Simulation summary

With G0W0@ωB97X-D3(BJ)//ωB97X-D3(BJ), we obtain for gaseous GeH2Cl (name: chlorogermyl radical) (remark: not checked against measurements) an EB of occupied level 7 (numbered from the HOMO, degenerate levels grouped) of 13.5 eV, an EB of occupied level 8 (numbered from the HOMO, degenerate levels grouped) of 13.7 eV, an EB of occupied level 9 (numbered from the HOMO, degenerate levels grouped) of 17.9 eV, an EB of occupied level 10 (numbered from the HOMO, degenerate levels grouped) of 18.6 eV and an EB of occupied level 11 (numbered from the HOMO, degenerate levels grouped) of 25.1 eV.

With r²SCAN+rVV10, we obtain for the reaction SiH2I2(g) → SiH2I* + I* (dissociative adsorption; SiH2I goes to the Ge rest atom and I to the Ge adatom) at an adatom and the nearest rest atom (bare Ge and bare Ge) on 2×2 adatom structure of clean Ge(111) (in-plane supercell area 1.66 nm²) a ZPE correction to the activation barrier, relative to the adsorbed state of -0.01 eV, a ΔE_ZPE of the TS with respect to the separated reactants of 0.00 eV, a ZPE correction to the adsorption energy of the unreacted adsorbed state of 0.00 eV and a zero-point energy correction to the reaction energy from the separated reactants to the product of 0.01 eV.

Calculations on interstitial O in amorphous In-Ga-Zn-O with an In:Ga:Zn atomic ratio of 3:1:1 (mean value over the sites) with r²SCAN + transition-state theory (remark: a learned potential made the glass; not checked against measurements; it may sooner change its charge at most sites; a lower hop is often missed) yield a log₁₀ of the minimum-barrier O–O bond-hopping rate to another pair of O (per s), charge 0, at 100 °C of -0.1, a log₁₀ of the minimum-barrier O–O bond-hopping rate to another pair of O (per s), charge 0, at 250 °C of 3.8 and a log₁₀ of the minimum-barrier O–O bond-hopping rate to another pair of O (per s), charge 0, at 400 °C of 5.9.

With r²SCAN+rVV10 on rescaled r²SCAN geometries, we obtain for Sᵢ in tantalum (Ta) in Im3̄m (lowest-energy site, S coordinated by 6 Ta, S from H₂S with H₂ released) (remark: not checked against measurements) a heat of solution without zero-point correction of -0.39 eV and an E_sol incl. r2SCAN ZPE of -0.45 eV.

Calculations on Ga on P's site in zinc-blende InP in F-43m (charge 0, spin 1, about C3v symmetry, nucleus: In with 4 P at 2.55 to 2.56 Å, 6.55 Å from the atom with the most spin, mean of 3 alike) with DD-PBE0 on HSE06 geometries (remark: the ground state is unsure; the isotropic part lacks core polarization) yield an isotropic hyperfine coupling constant a_iso for ¹¹⁵In of 11.9 MHz and a b(¹¹⁵In) (A∥ = a + 2b) of 2.17 MHz.

Calculations on a Ga atom (bonded to 5 O; 3.46 Å from the defect) at an O vacancy holding one H (charge -1; as H on metal; the missing O was bonded to 2 In and 2 Ga; nearest metals In at 1.9 Å, Ga at 1.9 Å, Ga at 2.1 Å, In at 2.6 Å and Ga at 3.5 Å) in amorphous In-Ga-O with In:Ga = 2:1 with LAK on r²SCAN geometries (remark: such values missed their lab check; a learned potential made the glass; metals trap two of the electrons, and in HSE06 such forms are almost never as stable as charge +1) yield a C_Q (e²qQ/h) of ⁷¹Ga of -20.4 MHz.

Calculations on Ge on Zr's site next to Sc on Zr's site in monoclinic ZrO2 in P21/c (charge 0, spin 1/2, about C1 symmetry, nucleus: Ge with 6 O at 1.86 to 2.02 Å, part of the defect, 1.86 Å from the atom with the most spin) with HSE06 (remark: a lower, rearranged state exists; the isotropic part lacks core polarization) yield an isotropic ⁷³Ge hyperfine constant of 7.75 MHz and an anisotropic ⁷³Ge hyperfine coupling constant b (A∥ = a + 2b) of 0.24 MHz.

Calculations on the reaction O-Sn(tBu)(NMe2)2* + H2O → O-Sn(tBu)(NMe2)(OH)* + HNMe2 (co-reactant's ligand exchange; following O-H* + Sn(tBu)(NMe2)3 → O-Sn(tBu)(NMe2)2* + HNMe2; the grafted Sn is bonded to one O of the surface) on hydroxylated rutile SnO2(110), with 4.7 terminal OH and 4.7 bridging OH per nm² (1.29 nm² cell) with r²SCAN+rVV10 (remark: this method missed its lab check on barriers; a lower path may exist; sensitive to the slab's thickness) yield an activation energy with respect to the adsorbed reactant of 0.54 eV and a transition state energy with respect to the isolated reactants of -0.18 eV.

Calculations on the reaction Pt(CH3)2(CO)2* → Pt(CH3)2(CO)* + CO* on Si-terminated PtSi(011) (axes b < a < c) precovered with 3.8 N(CH3)2 per nm² (slab cell with a surface area of 1.58 nm²) with harmonic transition-state theory on RPBE//rev-vdW-DF2 (remark: may be too fast, as any rise to the separated fragments isn't counted; the reactant is unbound in this method, so this means little) yield a decadic logarithm of the forward rate coefficient in s⁻¹ at 200 °C of 8.6, a decadic logarithm of the forward rate coefficient in s⁻¹ at 300 °C of 9.5 and a decadic logarithm of the forward rate coefficient in s⁻¹ at 400 °C of 10.2.

With harmonic transition-state theory on rev-vdW-DF2, we obtain for the reaction Ni(iPr-amd)2* → Ni(CH3CH(CH2)NC(CH3)NCH(CH3)CH3)(iPr-amd)* + H* on Al/Ni-terminated NiAl(110) precovered with 3.0 C2H5 per nm² (1.64 nm² cell, iPr-amd: N,N'-diisopropylacetamidinate) (remark: this method missed its lab check on clean surfaces' barriers; the surface itself rearranges; any barrier to entering the layer is left out; may be too fast, as any rise to the separated fragments isn't counted) a log10 of the reactive sticking probability at 300 °C, assuming no blocking by the layer of -10.8.

Calculations on an intermediate of the gas-phase abstraction Ta(CH3)3Cl2 + SiCl3 → Ta(CH3)3Cl + SiCl4 (doublet, with both the old and the new bonds, off the path) with ωB97X-D3(BJ) yield a Ta–Cl distance (bond broken in the reaction) of 2.57 angstrom, a MBO(Ta–Cl) for the bond broken during the reaction of 0.53, a d(Si–Cl) for the bond formed by the reaction of 2.28 angstrom and a Mayer bond order of the new Si–Cl bond made by the reaction of 0.70.

Calculations on AlP (F-43m) with a substitutional tin concentration of 1.5×10²¹ cm⁻³ (6.25% of the aluminum sublattice) (regularly spaced neutral dopants, constrained to the pristine r2SCAN cell, no SO coupling) with LAK on r²SCAN geometries (remark: not checked against measurements) yield an EV(doped) − EV(undoped) with the host cores aligned of -0.075 eV, an unfolded spectral weight of the valence band maximum of 99 %, a Sn contribution to the valence band maximum of 1.8 %, an EC(doped) − EC(undoped) with the host cores aligned of -0.102 eV, a spectral weight retained by the conduction band edge of 99 % and a projection of the CBM state onto Sn of 8.9 %.

With r²SCAN, we obtain for a Zn atom (bonded to 4 O; 3.77 Å from the defect) at an O vacancy holding two H (charge +2; as one H on metal and a hydroxyl; the missing O was bonded to 4 Zn; nearest metals Zn at 1.9 Å, Zn at 1.9 Å, Zn at 2.1 Å, Zn at 3.2 Å and Zn at 3.4 Å) in amorphous In-Zn-O with In:Zn = 1:3 (remark: not checked against measurements; a learned potential made the glass; without the cell's charged background, about 0.2 eV higher per unit of positive charge; with the core hole its sign may differ) a Zn 1s binding energy shift without final-state effects, relative to the Zn average in the defect-free film of -0.18 eV and a ΔEB(Zn 1s, initial state) with respect to the same site in the defect-free cell of 0.07 eV.

With HSE06 ΔSCF on r²SCAN+rVV10 geometries, we obtain for an O atom (in C7H9O3Ru; bonded to O and C; one of 2 alike) of the adsorbed product of the step O-Ru(EtCp)* + O3 → O-Ru(EtCpO3)* (earlier: Ru(EtCp)(dmpd) binds at O-H and loses dmpd as Hdmpd; dmpd = 2,4-dimethylpentadienyl) on α-cristobalite SiO₂(101) surface with 4.9 single silanol groups per nm² (coverage = 0.61/nm2) (remark: its lab check passed, but had no case like this; the product may have lower forms; less sure, as electrons probably drifted into a level that the hole pulls down) an O 1s binding energy (referenced to the vacuum level of the adsorbate-free surface, calibrated to one measured line) of 539.25 eV and an O 1s binding energy shift relative to the substrate peak of 1.30 eV.

With transition-state theory on r²SCAN+rVV10, we obtain for a Ru monomer at a close-packed step on Pt(100) (remark: this method missed its lab check on barriers) a jump rate per path over the step edge to the lower terrace at 25 °C of 1.4e-10 s⁻¹, a jump rate per path over the step edge to the lower terrace at 100 °C of 4.2e-06 s⁻¹, a jump rate per path over the step edge to the lower terrace at 250 °C of 0.55 s⁻¹ and a jump rate per path over the step edge to the lower terrace at 400 °C of 380 s⁻¹.

With r²SCAN on r²SCAN+rVV10 geometries, we obtain for the adsorbed product of the step Si-H* + WF6 → Si-WF5* + HF on H:Si₀.₅Ge₀.₅(100)-(2×1) with both atoms of every dimer singly H-terminated (coverage = 0.82/nm2) (remark: one random arrangement of the alloy; the product may have lower forms) a vacuum-level shift upon adsorption (vs. the adsorbate-free surface) of 0.44 eV.